First-principles data

Task: estimate the DFT-r2SCAN result for LuCuO3 (Pnma) (at 600 K).
Answer: lattice thermal conductivity 3.7 W/(m K), isotopically pure lattice thermal conductivity 3.7 W/(m K), lattice thermal conductivity in 100 nm grains 3.0 W/(m K), lattice thermal diffusivity 1.0 mm²/s, isochoric heat capacity 3.57 MJ/(m³ K) and heat capacity weighted anharmonic linewidth percent of frequency 3.4